When barite-type BaMnO4 is calculated with r2SCAN+rVV10, the largest atomic moment is 0.80 μB, the magnetisation is 0.13 T and the lead of parallel spins over the best other order is 4 meV per magnetic atom.